Within r2SCAN+rVV10//rev-vdW-DF2, RhCl(PF3)2 adsorbed on Rh(211) with an Si precoverage of 4.5 nm⁻² (1.78 nm² cell) (remark: the same calculation in rev-vdW-DF2 missed its lab check on clean surfaces; a bond is so stretched that an adsorbate may be little more than its pieces; it may split as it lands; the slab's lower magnetic state isn't used) is found to have an adsorption energy E_ads (negative = bound) of -4.70 eV.